Simulation summary

[r²SCAN] HfSiO4 [I41/amd], F on O's site next to a vacancy of O, charge -1: Bader charge on a single Si atom at 1.6 Å from the defect centre = 0.85 e, Bader charge on a single Hf atom at 1.8 Å from the defect centre = 2.58 e, mean QTAIM charge q(O) of 4 atoms 2.5 Å from the centre of the defect = -1.47 e, mean QTAIM charge q(O) of 2 atoms 3.1 Å from the centre of the defect = -1.50 e, Bader charge on a single Hf atom at 3.3 Å from the defect centre = 2.74 e, Bader charge on a single Hf atom at 3.4 Å from the defect centre = 2.61 e